Pt4BiSb7 [R3]
functional: GGA-PBE
density of electronic states g(E) within roughly 0.4 eV on either side of the Fermi level: 0.235 states/eV per atom
mixing enthalpy with respect to Pa-3 PtBi2 and Pa-3 PtSb2: 6.685 meV per atom

WMoS3Se [P3m1], Nb substituting for Mo, 1 in 4
functional: PBE+D3(BJ)
lattice parameter a: 3.206 Å
lattice parameter c: 12.14 Å
average distance from the dopant site to its 6 nearest neighbors: 2.487 Å
atomic volume change ΔΩ/Ω0: 0.483 %

HfZrMoN3 [#156], neutral nitrogen vacancy defect (site 1 of 6), pure-element reservoirs, 48-atom supercell
functional: DFT-LDA
ΔEf: 4.23 eV

Li2AgNbS4 [#111]
functional: GGA-PBEsol
remark: doubtful: the cell and its end members may not have kept one structure
mixing enthalpy with respect to P-43m Li3NbS4 and P-43m Ag3NbS4: -8.843 meV per atom

Ge7C [P3m1]
functional: PET-OMat-S (machine-learned potential)
minimum optical phonon frequency ω_min at the Γ point (imaginary modes negative): 48.81 1/cm

chalcopyrite CuBS2(1 1 0), film 5.3 angstroms in thickness
functional: GGA-PBE
remark: doubtful: it includes the strain energy of another functional's geometry
E_surf: 0.22 J m-2

TiTaNi4 [#216], hafnium-on-titanium substitution, on 1 of 4 sublattice sites
functional: GGA-PBE
substitution energy E_sub: -0.29 eV

ordered Hf0.5Zr0.5O2(0 1 0) [#59], film 3.6 angstroms in thickness
functional: GGA-PBE
remark: doubtful: it includes the strain energy of another functional's geometry
E_surf: 0.81 J m-2

ScGaGeSiO7 [#1]
functional: optB86b-vdW
remark: doubtful: it includes the strain energy of another functional's geometry
ΔEf: -2.59 eV atom⁻¹

ordered Sn0.5Ge0.5Si4Pb [#8]
functional: GGA-PBEsol
ΔEf: 0.25 eV atom⁻¹

V2MoWO8 [P1]
functional: GGA-PBE
remark: doubtful
magnetic moment per atom: 0.33 μB per atom

In2AlNP2(11-20) [#156], film 7.7 angstroms in thickness
functional: GGA-PBEsol
E_surf: 0.70 J m-2

SrCaN [P2/m], (110) surface, 9.5 Å film
functional: GGA-PBEsol
density of electronic states g(E) within roughly 0.2 eV on either side of the Fermi level: 0.428 states/eV per atom

Pd2Ni3 [C2/m], (100) surface, 3.7 Å film
functional: MACE-MPA-0 (machine-learned potential)
E_surf: 1.76 J m-2

ordered Ga0.4Al0.6P(0 1 0) [#8], film 5.8 angstroms in thickness
functional: r²SCAN
electron affinity χ: 5.03 eV

B1 BaS
functional: GGA-PBEsol
lattice parameter a: 6.343 Å
ρ_calc: 4.410 g/cc
average distance from each atom to its closest neighbor: 3.171 Å
minimum distance between any two atoms: 3.171 Å
expt.: a = 6.37 Å (rocksalt, 298 K), density 4.25 g/cm³ (cubic, 298 K)

LiBi [P4/mmm]
functional: PET-OMat-S (machine-learned potential)
B0: 34 GPa

Hf2CuAl3(0 1 0) [#8], film 8.6 angstroms in thickness
functional: GGA-PBE
density of electronic states g(E) within roughly 0.2 eV on either side of the Fermi level: 0.516 states/eV per atom

NaCl-type NaH(1 1 0), film 8.5 angstroms in thickness
functional: revPBE
ionization energy: 3.97 eV

Sr2MgB2O6(1 0 0) [#12], film 12.0 angstroms in thickness
functional: GGA-PBEsol
remark: doubtful: it includes the strain energy of another functional's geometry
E_surf: 0.99 J m-2

wurtzite ZnSe [P63mc], Fe substituting for Zn, under +2% of biaxial strain in the (0001) plane, 25% Fe
functional: GGA-PBE
lattice parameter a: 4.131 Å
lattice parameter c: 6.557 Å
average distance from the dopant site to its 4 nearest neighbors: 2.491 Å
atomic volume change ΔΩ/Ω0: -0.343 %

TaC [F-43m]
functional: revPBE
remark: doubtful: it includes the strain energy of another functional's geometry
ΔEf: -0.15 eV atom⁻¹
expt.: TaC (Fm-3m): formation enthalpy -144 kJ/mol

ZrSn3S8 [P2/m]
functional: PBE+D3(BJ)
ΔEf: -0.78 eV atom⁻¹

AlB3N4 [#115]
functional: r²SCAN
lattice parameter a: 2.671 Å
lattice parameter c: 7.766 Å